Relaxed structures from a DFT study of interstitial Na at the 30° Shockley partial in Si (Fd-3m)

They can include metastable forms and reference structures, such as a clean host or a free molecule. Learned potentials proposed many of the starting structures, and made any amorphous part.

The defect in the dipole's cell (NaSi576, charge +1), relaxed in r2SCAN:
577
Lattice="20.5541 -18.8822 0.9265 19.5229 18.8822 -0.7957 0 0 15.3992" pbc="T T T"
Si 11.993 9.029 -0.32
Si 27.567 9.824 -0.265
Si 16.499 5.888 -0.153
Si 25.381 6.671 -0.179
Si 25.362 9.02 -0.186
Si 14.233 9.808 -0.203
Si 14.261 12.176 -0.179
Si 21.016 2.74 -0.051
Si 16.549 3.532 -0.088
Si 23.223 3.53 -0.076
Si 23.171 5.882 -0.128
Si 18.724 6.666 -0.125
Si 18.707 9.023 -0.139
Si 20.93 9.805 -0.135
Si 20.941 12.162 -0.104
Si 16.503 12.949 -0.113
Si 23.16 12.948 -0.131
Si 23.195 15.304 -0.064
Si 16.564 15.308 -0.036
Si 18.804 16.105 -0.014
Si 12.378 -0.411 0.139
Si 18.912 -0.399 0.079
Si 14.55 0.389 0.066
Si 21.117 0.386 0.057
Si 25.756 -2.755 0.25
Si 12.422 -2.779 0.265
Si 28.088 -6.659 0.4
Si 10.289 -6.035 0.435
Si 10.284 -3.727 0.436
Si 30.329 -3.44 0.443
Si 30.325 -5.836 0.499
Si 8.049 -6.726 0.555
Si 5.878 -2.774 0.672
Si 32.609 -2.732 0.842
Si 5.952 -0.393 0.85
Si 3.788 0.409 0.943
Si 39.552 -0.409 1.071
Si 37.361 0.399 1.128
Si 4.065 2.764 1.164
Si 6.333 3.53 1.244
Si 6.378 5.894 1.319
Si 32.888 -0.408 1.371
Si 33.125 3.614 1.443
Si 33.139 5.953 1.485
Si 8.627 6.648 1.517
Si 28.7 6.717 1.61
Si 28.69 9.056 1.63
Si 10.876 9.84 1.577
Si 9.185 -0.625 1.717
Si 10.949 2.694 1.679
Si 30.916 2.886 1.689
Si 13.135 5.88 1.679
Si 26.504 5.896 1.732
Si 15.358 9.029 1.736
Si 24.253 9.799 1.748
Si 24.348 2.744 1.847
Si 13.172 3.516 1.76
Si 26.546 3.542 1.783
Si 19.841 5.88 1.808
Si 15.366 6.667 1.757
Si 22.058 6.664 1.798
Si 22.038 9.016 1.786
Si 17.59 9.807 1.783
Si 24.255 12.148 1.775
Si 17.609 12.166 1.814
Si 19.838 12.951 1.83
Si 28.854 -0.372 1.947
Si 24.476 0.391 1.936
Si 17.677 2.743 1.86
Si 19.894 3.526 1.864
Si 19.89 15.308 1.904
Si 22.115 16.106 1.885
Si 15.595 -0.4 2.039
Si 22.271 -0.403 1.972
Si 11.245 0.368 2.036
Si 17.8 0.391 2
Si 17.966 -16.114 2.101
Si 20.193 -15.319 2.081
Si 20.176 -3.536 2.11
Si 15.724 -2.754 2.127
Si 22.394 -2.755 2.115
Si 20.242 -12.961 2.152
Si 15.828 -12.154 2.208
Si 22.472 -12.178 2.168
Si 15.824 -9.805 2.231
Si 22.488 -9.818 2.196
Si 18.04 -9.025 2.193
Si 24.721 -9.04 2.243
Si 18.016 -6.672 2.179
Si 24.71 -6.678 2.22
Si 13.571 -5.905 2.242
Si 20.233 -5.89 2.168
Si 13.526 -3.552 2.192
Si 26.903 -3.526 2.217
Si 11.389 -9.064 2.349
Si 26.942 -5.89 2.299
Si 9.17 -2.884 2.328
Si 29.129 -2.704 2.302
Si 29.201 -9.852 2.401
Si 11.376 -6.726 2.371
Si 30.926 0.614 2.392
Si 31.452 -6.658 2.461
Si 6.943 -5.957 2.499
Si 6.961 -3.618 2.546
Si 33.703 -5.914 2.666
Si 7.256 0.365 2.698
Si 33.753 -3.551 2.752
Si 36.02 -2.778 2.824
Si 2.719 -0.407 2.861
Si 0.528 0.399 2.915
Si 36.313 -0.426 3.055
Si 34.162 0.398 3.194
Si 7.477 2.706 3.151
Si 34.209 2.779 3.323
Si 32.031 6.72 3.428
Si 9.747 3.433 3.536
Si 9.753 5.825 3.476
Si 29.79 6.033 3.546
Si 11.993 9.03 3.531
Si 29.778 3.724 3.563
Si 11.987 6.649 3.576
Si 27.581 9.811 3.582
Si 14.316 2.736 3.726
Si 27.644 2.772 3.714
Si 16.493 5.883 3.698
Si 23.18 5.882 3.719
Si 18.719 6.664 3.725
Si 25.391 6.674 3.666
Si 18.707 9.022 3.71
Si 25.368 9.024 3.662
Si 14.232 9.81 3.651
Si 20.93 9.806 3.714
Si 14.257 12.178 3.679
Si 20.946 12.163 3.743
Si 16.499 12.95 3.743
Si 23.168 12.95 3.716
Si 27.696 0.408 3.833
Si 21.024 2.741 3.796
Si 16.541 3.526 3.764
Si 23.231 3.529 3.77
Si 16.554 15.309 3.824
Si 23.216 15.308 3.781
Si 18.793 16.104 3.844
Si 18.953 -0.397 3.915
Si 25.525 -0.401 3.906
Si 14.437 0.386 3.946
Si 21.157 0.389 3.893
Si 21.278 -16.115 3.999
Si 23.52 -15.321 4.023
Si 19.055 -2.75 4.024
Si 12.224 -0.429 4.046
Si 16.894 -15.308 4.052
Si 16.923 -12.953 4.115
Si 23.577 -12.962 4.096
Si 19.143 -12.169 4.087
Si 19.148 -9.813 4.115
Si 21.372 -9.033 4.118
Si 21.35 -6.676 4.102
Si 16.903 -5.891 4.105
Si 23.576 -5.899 4.129
Si 16.847 -3.539 4.051
Si 23.523 -3.543 4.062
Si 12.415 -2.774 4.122
Si 25.743 -2.748 4.103
Si 25.819 -12.188 4.161
Si 12.511 -9.83 4.246
Si 25.844 -9.82 4.182
Si 14.716 -9.027 4.165
Si 14.693 -6.678 4.156
Si 28.093 -6.661 4.25
Si 28.085 -9.041 4.298
Si 10.245 -5.914 4.292
Si 30.332 -5.843 4.348
Si 10.225 -3.554 4.3
Si 30.347 -3.454 4.289
Si 8.046 -6.725 4.406
Si 5.919 -2.792 4.514
Si 6.132 -0.431 4.637
Si 32.632 -2.74 4.668
Si 3.925 0.391 4.747
Si 30.944 0.614 4.812
Si 39.506 -0.411 4.965
Si 37.318 0.397 5.035
Si 4.084 2.755 5.004
Si 32.998 -0.413 5.065
Si 6.347 3.519 5.077
Si 6.386 5.887 5.16
Si 33.139 3.623 5.266
Si 33.144 5.959 5.33
Si 30.936 2.883 5.389
Si 8.631 6.645 5.362
Si 10.875 9.84 5.428
Si 10.921 2.68 5.544
Si 13.126 5.869 5.532
Si 28.692 6.73 5.505
Si 28.687 9.065 5.503
Si 13.157 3.501 5.614
Si 26.532 3.552 5.636
Si 26.497 5.904 5.591
Si 15.36 6.659 5.608
Si 22.06 6.664 5.643
Si 15.357 9.022 5.585
Si 22.037 9.016 5.634
Si 17.59 9.802 5.633
Si 24.252 9.797 5.597
Si 24.25 12.145 5.629
Si 28.969 -0.368 5.694
Si 17.681 2.745 5.705
Si 24.337 2.746 5.705
Si 19.897 3.527 5.71
Si 19.843 5.881 5.655
Si 17.614 12.161 5.662
Si 19.843 12.949 5.677
Si 19.898 15.307 5.748
Si 22.125 16.106 5.726
Si 15.629 -0.4 5.844
Si 22.242 -0.404 5.848
Si 17.825 0.393 5.82
Si 24.436 0.392 5.823
Si 20.189 -15.317 5.94
Si 17.963 -16.115 5.962
Si 20.239 -12.959 6.006
Si 22.469 -12.173 6.022
Si 22.488 -9.814 6.047
Si 18.041 -9.023 6.044
Si 18.014 -6.671 6.033
Si 20.231 -5.891 6.021
Si 13.533 -3.555 6.04
Si 20.173 -3.537 5.963
Si 15.73 -2.754 5.968
Si 22.388 -2.755 5.967
Si 11.088 0.348 5.986
Si 15.832 -12.15 6.053
Si 15.826 -9.802 6.081
Si 24.722 -9.035 6.094
Si 24.714 -6.672 6.069
Si 13.576 -5.907 6.085
Si 26.949 -5.882 6.144
Si 26.914 -3.515 6.061
Si 29.151 -2.698 6.134
Si 29.202 -9.854 6.249
Si 11.389 -9.065 6.174
Si 11.38 -6.729 6.172
Si 31.448 -6.659 6.316
Si 9.144 -2.874 6.306
Si 6.936 -5.959 6.354
Si 6.944 -3.622 6.425
Si 33.694 -5.904 6.522
Si 33.738 -3.536 6.609
Si 36 -2.769 6.682
Si 2.783 -0.407 6.661
Si 0.591 0.398 6.73
Si 7.09 0.393 6.652
Si 36.171 -0.406 6.942
Si 9.141 -0.622 6.961
Si 7.448 2.723 7.022
Si 33.971 0.421 7.061
Si 34.168 2.785 7.172
Si 9.745 5.829 7.33
Si 32.031 6.724 7.275
Si 9.732 3.441 7.392
Si 29.838 3.567 7.377
Si 29.828 5.924 7.385
Si 11.984 6.648 7.427
Si 11.993 9.028 7.379
Si 27.565 9.828 7.433
Si 27.653 2.77 7.549
Si 16.499 5.887 7.547
Si 25.378 6.675 7.519
Si 25.361 9.023 7.513
Si 14.233 9.807 7.498
Si 14.261 12.175 7.521
Si 27.825 0.422 7.616
Si 14.33 2.736 7.572
Si 21.012 2.74 7.648
Si 16.549 3.531 7.612
Si 23.218 3.532 7.621
Si 23.169 5.884 7.571
Si 18.725 6.666 7.574
Si 18.708 9.022 7.561
Si 20.931 9.805 7.565
Si 20.941 12.161 7.596
Si 16.503 12.95 7.587
Si 23.16 12.947 7.569
Si 23.195 15.303 7.636
Si 25.619 -0.399 7.722
Si 16.563 15.309 7.663
Si 18.805 16.104 7.687
Si 21.294 -16.116 7.844
Si 12.379 -0.411 7.839
Si 18.909 -0.399 7.776
Si 14.55 0.389 7.765
Si 21.112 0.387 7.752
Si 16.869 -15.314 7.904
Si 23.533 -15.324 7.864
Si 23.583 -12.964 7.94
Si 19.136 -12.172 7.939
Si 16.839 -3.537 7.903
Si 23.527 -3.538 7.909
Si 19.046 -2.751 7.876
Si 25.752 -2.748 7.946
Si 16.913 -12.957 7.966
Si 25.825 -12.194 8.005
Si 19.147 -9.815 7.965
Si 25.846 -9.825 8.029
Si 14.71 -9.03 8.016
Si 21.371 -9.032 7.969
Si 14.683 -6.681 8.008
Si 21.354 -6.675 7.951
Si 16.894 -5.89 7.956
Si 23.58 -5.895 7.978
Si 12.422 -2.778 7.965
Si 12.495 -9.813 8.096
Si 28.084 -9.043 8.146
Si 28.088 -6.662 8.1
Si 10.289 -6.035 8.135
Si 10.284 -3.726 8.136
Si 30.33 -3.449 8.14
Si 30.324 -5.84 8.201
Si 8.048 -6.723 8.255
Si 5.879 -2.774 8.372
Si 32.601 -2.724 8.53
Si 5.953 -0.393 8.551
Si 3.789 0.409 8.645
Si 39.556 -0.41 8.774
Si 37.367 0.397 8.83
Si 4.066 2.763 8.865
Si 6.334 3.529 8.944
Si 32.836 -0.385 8.983
Si 6.377 5.894 9.019
Si 33.12 3.615 9.133
Si 33.137 5.953 9.179
Si 8.626 6.647 9.217
Si 30.907 2.893 9.333
Si 28.695 6.728 9.306
Si 28.687 9.064 9.33
Si 10.876 9.838 9.276
Si 9.186 -0.625 9.417
Si 10.949 2.694 9.379
Si 13.135 5.879 9.379
Si 26.5 5.904 9.431
Si 15.358 9.029 9.436
Si 24.253 9.799 9.449
Si 24.339 2.746 9.545
Si 13.172 3.516 9.46
Si 26.534 3.552 9.473
Si 19.841 5.88 9.508
Si 15.367 6.667 9.457
Si 22.058 6.664 9.498
Si 22.038 9.016 9.487
Si 17.59 9.807 9.483
Si 24.255 12.148 9.476
Si 17.609 12.166 9.514
Si 19.839 12.951 9.53
Si 28.817 -0.388 9.608
Si 24.46 0.392 9.625
Si 17.677 2.743 9.56
Si 19.894 3.526 9.564
Si 19.89 15.308 9.604
Si 22.115 16.105 9.585
Si 15.595 -0.4 9.739
Si 22.259 -0.403 9.669
Si 11.246 0.367 9.736
Si 17.8 0.391 9.7
Si 17.97 -16.116 9.8
Si 20.194 -15.319 9.782
Si 20.174 -3.537 9.81
Si 15.725 -2.753 9.827
Si 22.391 -2.755 9.813
Si 20.242 -12.962 9.852
Si 15.826 -12.154 9.905
Si 22.472 -12.179 9.868
Si 15.824 -9.806 9.93
Si 22.487 -9.819 9.896
Si 18.04 -9.025 9.892
Si 24.72 -9.042 9.942
Si 18.015 -6.672 9.878
Si 24.707 -6.68 9.919
Si 13.571 -5.904 9.942
Si 20.232 -5.891 9.868
Si 13.527 -3.552 9.891
Si 26.897 -3.53 9.912
Si 30.879 0.619 9.871
Si 11.388 -9.062 10.049
Si 26.938 -5.893 9.996
Si 9.17 -2.885 10.028
Si 29.122 -2.711 9.991
Si 29.201 -9.853 10.1
Si 11.376 -6.725 10.071
Si 31.452 -6.662 10.159
Si 6.943 -5.957 10.2
Si 6.962 -3.619 10.247
Si 33.7 -5.908 10.363
Si 33.746 -3.543 10.44
Si 7.257 0.365 10.399
Si 36.014 -2.777 10.52
Si 2.719 -0.408 10.563
Si 0.529 0.398 10.617
Si 36.287 -0.422 10.744
Si 34.123 0.387 10.841
Si 7.478 2.706 10.852
Si 34.203 2.768 11.008
Si 32.03 6.718 11.124
Si 9.748 3.433 11.236
Si 29.771 3.73 11.214
Si 9.753 5.825 11.176
Si 29.787 6.037 11.238
Si 11.993 9.03 11.231
Si 11.988 6.648 11.276
Si 14.231 9.812 11.35
Si 27.581 9.811 11.285
Si 14.316 2.736 11.426
Si 27.637 2.781 11.398
Si 16.493 5.883 11.398
Si 23.18 5.883 11.42
Si 18.72 6.664 11.425
Si 25.39 6.675 11.368
Si 18.707 9.021 11.41
Si 25.368 9.025 11.363
Si 20.93 9.806 11.414
Si 14.255 12.182 11.375
Si 20.946 12.163 11.443
Si 23.168 12.95 11.417
Si 16.497 12.951 11.441
Si 27.659 0.416 11.478
Si 21.023 2.741 11.498
Si 16.542 3.525 11.464
Si 23.231 3.529 11.471
Si 16.552 15.31 11.518
Si 23.217 15.307 11.481
Si 18.79 16.104 11.542
Si 18.953 -0.397 11.617
Si 25.501 -0.405 11.595
Si 14.438 0.386 11.647
Si 21.157 0.388 11.595
Si 21.278 -16.116 11.7
Si 16.887 -15.312 11.747
Si 23.52 -15.322 11.724
Si 19.055 -2.75 11.725
Si 12.225 -0.429 11.746
Si 16.92 -12.956 11.812
Si 23.577 -12.963 11.796
Si 19.14 -12.171 11.786
Si 19.146 -9.815 11.814
Si 21.37 -9.034 11.818
Si 21.348 -6.678 11.802
Si 16.903 -5.892 11.804
Si 23.574 -5.9 11.828
Si 16.847 -3.539 11.751
Si 23.519 -3.545 11.761
Si 12.415 -2.775 11.822
Si 25.739 -2.75 11.797
Si 25.819 -12.189 11.861
Si 12.51 -9.832 11.945
Si 25.843 -9.821 11.881
Si 14.715 -9.028 11.864
Si 14.693 -6.679 11.855
Si 28.09 -6.663 11.947
Si 28.084 -9.043 11.997
Si 10.245 -5.915 11.993
Si 30.33 -5.848 12.044
Si 10.225 -3.554 12
Si 30.344 -3.461 11.977
Si 8.046 -6.725 12.108
Si 5.919 -2.793 12.214
Si 6.133 -0.431 12.337
Si 30.902 0.613 12.292
Si 32.625 -2.738 12.361
Si 3.925 0.391 12.447
Si 32.96 -0.401 12.728
Si 39.494 -0.41 12.662
Si 37.301 0.398 12.724
Si 4.085 2.755 12.704
Si 6.347 3.519 12.777
Si 6.386 5.888 12.86
Si 30.926 2.88 13.029
Si 33.137 3.611 12.953
Si 33.143 5.951 13.025
Si 8.631 6.646 13.062
Si 10.875 9.841 13.128
Si 10.921 2.68 13.244
Si 13.126 5.869 13.232
Si 28.696 6.72 13.205
Si 28.69 9.059 13.206
Si 28.922 -0.388 13.306
Si 13.157 3.501 13.314
Si 26.537 3.549 13.333
Si 26.498 5.901 13.291
Si 15.36 6.66 13.307
Si 22.06 6.663 13.344
Si 15.356 9.023 13.284
Si 22.037 9.015 13.335
Si 17.589 9.803 13.332
Si 24.252 9.797 13.298
Si 24.25 12.145 13.33
Si 17.682 2.744 13.406
Si 24.341 2.745 13.406
Si 19.898 3.527 13.411
Si 19.843 5.881 13.355
Si 17.613 12.162 13.36
Si 19.842 12.95 13.376
Si 19.897 15.307 13.446
Si 22.124 16.106 13.425
Si 15.63 -0.401 13.544
Si 17.826 0.392 13.522
Si 24.442 0.392 13.526
Si 20.185 -15.318 13.639
Si 22.245 -0.404 13.552
Si 17.955 -16.115 13.658
Si 20.237 -12.961 13.705
Si 22.467 -12.174 13.721
Si 22.487 -9.815 13.747
Si 18.04 -9.025 13.744
Si 18.013 -6.673 13.732
Si 20.23 -5.892 13.721
Si 13.533 -3.556 13.74
Si 20.173 -3.538 13.663
Si 15.73 -2.754 13.668
Si 22.389 -2.756 13.667
Si 11.088 0.348 13.686
Si 15.83 -12.154 13.75
Si 15.824 -9.805 13.78
Si 24.721 -9.036 13.794
Si 24.712 -6.674 13.768
Si 13.576 -5.908 13.785
Si 26.947 -5.886 13.843
Si 26.907 -3.519 13.758
Si 29.145 -2.705 13.819
Si 29.202 -9.853 13.949
Si 11.39 -9.067 13.874
Si 11.38 -6.73 13.872
Si 31.447 -6.657 14.013
Si 9.143 -2.874 14.006
Si 6.936 -5.96 14.055
Si 6.944 -3.623 14.126
Si 33.692 -5.901 14.221
Si 33.735 -3.531 14.305
Si 35.999 -2.775 14.38
Si 2.779 -0.406 14.358
Si 0.586 0.398 14.425
Si 7.091 0.394 14.352
Si 36.166 -0.413 14.637
Si 9.141 -0.622 14.661
Si 7.448 2.724 14.722
Si 33.959 0.41 14.765
Si 34.159 2.781 14.871
Na 30.912 0.66 15.044
Si 9.746 5.83 15.03
Si 32.04 6.72 14.974
Si 9.732 3.442 15.092
Si 29.851 3.555 15.082
Si 29.84 5.918 15.087
Si 11.984 6.649 15.127
Si 27.659 2.763 15.248
Si 27.837 0.41 15.313
Si 14.329 2.736 15.272
Si 25.625 -0.408 15.428
Si 21.291 -16.116 15.542
Si 16.864 -15.317 15.603
Si 23.531 -15.324 15.563
Si 23.583 -12.964 15.639
Si 19.134 -12.174 15.638
Si 16.839 -3.537 15.603
Si 23.527 -3.539 15.61
Si 19.047 -2.751 15.576
Si 16.91 -12.958 15.665
Si 25.825 -12.193 15.705
Si 19.146 -9.816 15.664
Si 25.846 -9.824 15.729
Si 14.71 -9.032 15.715
Si 21.371 -9.033 15.668
Si 14.683 -6.682 15.708
Si 21.354 -6.676 15.651
Si 16.894 -5.891 15.656
Si 23.581 -5.896 15.678
Si 12.497 -9.816 15.795
Si 28.085 -9.041 15.846
